First-principles data

Formula & Case & Theory & Remark & Result \\
\hline
hydroxylated (-111) surface of monoclinic HfO2 with 2.3 terminal and 2.3 bridging OH groups per nm² & C atom (in C9H17HfN2O3; bonded to H, 2 C and Hf; C-C 1.42 to 1.52 Å, C-Hf 2.43 Å; one of 2 alike) of the adsorbed product of the step O-Hf(C5H5)(NMe2)2* + O3 → O-Hf(NMe2)2(C5H5O3)* (earlier: HfCp(NMe2)3 binds at O-H and loses NMe2 as HNMe2), adsorbed at an areal density of 0.76/nm² & HSE06 ΔSCF on r2SCAN+rVV10 geometries & not checked against measurements; the product may have lower forms & core-level C 1s binding-energy shift (relative to C bonded to H, 2 C and Hf in gaseous HfCp(NMe2)3) -1.15 eV \\
Ru(0001), with a quarter layer of O in hcp hollows (2×2) & C atom (bonded to 3 H and Si; one of 3 alike) of intact adsorbed SiMe3Cl, coverage 0.99 per nm² & r2SCAN ΔSCF on r2SCAN+rVV10 geometries & not checked against measurements; at best metastable, as a reacted form is lower; the hole is probably overscreened in this small cell & core-level C 1s binding-energy shift (relative to C bonded to 3 H and Si in gaseous SiMe3Cl, after adding the adsorbate-free surface's work function) -0.54 eV; final-state (screening) part of the C 1s shift (relative to C bonded to 3 H and Si in gaseous SiMe3Cl, after adding the adsorbate-free surface's work function) -1.54 eV \\
pristine Mo(110) & C atom (bonded to H and 2 C, and to 3 Mo of the surface) of intact adsorbed HfCp2Me2, adsorbed at an areal density of 0.89/nm² & PBEsol ΔSCF on r2SCAN+rVV10 geometries & not checked against measurements; partly dissociated, with a bond stretched by over 18%; at best metastable, as a reacted form is lower & core-level C 1s binding-energy shift (relative to C bonded to H, 2 C and Hf in gaseous HfCp2Me2, after adding the adsorbate-free surface's work function) -0.40 eV \\
beta-trisilicon tetranitride & C-C pair (C_Si–C_Si), charge -2, atom: C with 3 N at 1.45 to 1.50 Å and 1 C at 1.54 Å, part of the defect & HSE06 ΔSCF on r2SCAN geometries & such values missed their lab check & core-level C 1s binding-energy shift (relative to C on Si's site at charge 0) -2.78 eV \\
hydroxylated α-cristobalite SiO2(101) (single silanols, 4.9 OH/nm²) & C atom (in C8H14HfNO; bonded to 3 H and O) of the adsorbed product of the step O-Hf(C5H5)(NMe2)2* + MeOH → O-Hf(C5H5)(NMe2)(OMe)* + HNMe2 (earlier: HfCp(NMe2)3 binds at O-H and loses NMe2 as HNMe2), adsorbed at an areal density of 0.61/nm² & PBEsol ΔSCF on r2SCAN+rVV10 geometries & not checked against measurements; the product may have lower forms & core-level C 1s binding-energy shift (relative to C bonded to 3 H and O in gaseous MeOH) -0.58 eV \\
clean Si(100)-p(2×2) with buckled dimers & C atom (in C4H13N2Si; bonded to 3 H and N; C-N 1.45 Å) of reacted SiH(NMe2)3 (split into C4H13N2Si (on Si) and C2H6N (on Si)), adsorbed at an areal density of 0.85/nm² & HSE06 ΔSCF on r2SCAN+rVV10 geometries & not checked against measurements; other products may be lower & core-level C 1s binding-energy shift (relative to C bonded to 3 H and N in gaseous SiH(NMe2)3) -0.21 eV \\
pristine (-111) facet of m-ZrO2 & C atom (bonded to 3 F and C; one of 2 alike) of intact adsorbed hexafluoroacetylacetone (enol), adsorbed at an areal density of 0.75/nm² & r2SCAN ΔSCF on r2SCAN+rVV10 geometries & not checked against measurements; at best metastable, as a reacted form is lower & core-level C 1s binding-energy shift (relative to C bonded to 3 F and C in gaseous Hhfac, 1.34, 1.34, 1.34 and 1.52 Å from its heavy neighbours) -1.83 eV; initial-state part of the C 1s shift (relative to C bonded to 3 F and C in gaseous Hhfac, 1.34, 1.34, 1.34 and 1.52 Å from its heavy neighbours) -0.65 eV; final-state (screening) part of the C 1s shift (relative to C bonded to 3 F and C in gaseous Hhfac, 1.34, 1.34, 1.34 and 1.52 Å from its heavy neighbours) -1.18 eV \\
amorphous Al2O3 with 7.2 OH groups/nm² & C atom (bonded to 2 H, and to O and Al of the surface) of intact adsorbed CH2, adsorbed at an areal density of 0.90/nm² & r2SCAN ΔSCF on r2SCAN+rVV10 geometries & not checked against measurements; one small patch, and a learned potential made the glass; the surface is metastable, as it has a lower form; at best metastable, as a reacted form is lower; a bond of the surface opens & core-level C 1s binding-energy shift (relative to C bonded to 4 H in gaseous CH4) -0.47 eV; initial-state part of the C 1s shift (relative to C bonded to 4 H in gaseous CH4) 1.29 eV; final-state (screening) part of the C 1s shift (relative to C bonded to 4 H in gaseous CH4) -1.76 eV \\
clean C54-TiSi2(001) & C atom (bonded to 3 H and N; one of 3 alike) of intact adsorbed NMe3, adsorbed at an areal density of 0.64/nm² & PBEsol ΔSCF on r2SCAN+rVV10 geometries & not checked against measurements; the thin slab distorts; the surface is metastable, as it has a lower form & core-level C 1s binding-energy shift (relative to C bonded to 3 H and N in gaseous NMe3, after adding the adsorbate-free surface's work function) -1.23 eV \\
Ir(111), with a quarter layer of O in fcc hollows (2×2) & C atom (bonded to H, 2 C and Ru, and to Ir of the surface) of intact adsorbed Ru(EtCp)2, coverage 0.98 per nm² & PBEsol ΔSCF on r2SCAN+rVV10 geometries & not checked against measurements; partly dissociated, with a bond stretched by over 18% & core-level C 1s binding-energy shift (relative to C bonded to H, 2 C and Ru in gaseous Ru(EtCp)2, 1.43, 1.43 and 2.18 Å from its heavy neighbours, after adding the adsorbate-free surface's work function) 0.77 eV \\
pristine CoSi2(111) terminated by a complete Si–Co–Si triple layer & C atom (bonded to 2 H, O and C; one of 4 alike) of intact adsorbed Si(OEt)4, adsorbed at an areal density of 0.91/nm² & PBEsol ΔSCF on r2SCAN+rVV10 geometries & not checked against measurements & core-level C 1s binding-energy shift (relative to C bonded to 2 H, O and C in gaseous Si(OEt)4, after adding the adsorbate-free surface's work function) -0.43 eV \\
pristine Cu(111) & C atom (bonded to 3 H and In; one of 3 alike) of intact adsorbed InMe3, adsorbed at an areal density of 1.14/nm² & r2SCAN ΔSCF on r2SCAN+rVV10 geometries & not checked against measurements; at best metastable, as a reacted form is lower & core-level C 1s binding-energy shift (relative to C bonded to 3 H and In in gaseous InMe3, after adding the adsorbate-free surface's work function) -1.92 eV; initial-state part of the C 1s shift (relative to C bonded to 3 H and In in gaseous InMe3, after adding the adsorbate-free surface's work function) 0.45 eV; final-state (screening) part of the C 1s shift (relative to C bonded to 3 H and In in gaseous InMe3, after adding the adsorbate-free surface's work function) -2.37 eV \\
monoclinic gallia & C interstitial (C_i), charge +2, atom: C with 2 O at 1.27 to 1.31 Å and 1 Ga at 1.96 Å, part of the defect & HSE06 ΔSCF on r2SCAN geometries & such values missed their lab check & core-level C 1s binding-energy shift (relative to interstitial C at charge +4) -3.44 eV \\
pristine Rh(111) & C atom (in C2H6Al; bonded to 3 H and Al, and to Rh of the surface) of reacted AlHMe2 (split into C2H6Al (on Rh) and H (on Rh)), adsorbed at an areal density of 1.01/nm² & r2SCAN ΔSCF on r2SCAN+rVV10 geometries & not checked against measurements; other products may be lower & core-level C 1s binding-energy shift (relative to C bonded to 3 H and Al in gaseous AlHMe2, after adding the adsorbate-free surface's work function) -1.07 eV; initial-state part of the C 1s shift (relative to C bonded to 3 H and Al in gaseous AlHMe2, after adding the adsorbate-free surface's work function) 2.05 eV; final-state (screening) part of the C 1s shift (relative to C bonded to 3 H and Al in gaseous AlHMe2, after adding the adsorbate-free surface's work function) -3.12 eV \\
pristine Ta(110) & C atom (in C2H5O; bonded to 3 H and C) of reacted EtOH (split into C2H5O (on Ta) and H (on Ta)), adsorbed at an areal density of 0.81/nm² & r2SCAN ΔSCF on r2SCAN+rVV10 geometries & not checked against measurements; other products may be lower & core-level C 1s binding-energy shift (relative to C bonded to 3 H and C in gaseous EtOH, after adding the adsorbate-free surface's work function) -0.90 eV; initial-state part of the C 1s shift (relative to C bonded to 3 H and C in gaseous EtOH, after adding the adsorbate-free surface's work function) 1.35 eV; final-state (screening) part of the C 1s shift (relative to C bonded to 3 H and C in gaseous EtOH, after adding the adsorbate-free surface's work function) -2.25 eV \\
clean RuAl(110) surface & C atom (bonded to 3 H and C; one of 3 alike) of intact adsorbed (2,4-dimethylpentadienyl)(ethylcyclopentadienyl)ruthenium, adsorbed at an areal density of 1.00/nm² & RPBE ΔSCF on r2SCAN+rVV10 geometries & not checked against measurements; partly dissociated, with a bond stretched by over 18% & core-level C 1s binding-energy shift (relative to C bonded to 3 H and C in gaseous Ru(EtCp)(dmpd), 1.51 Å from its heavy neighbour, after adding the adsorbate-free surface's work function) -0.67 eV \\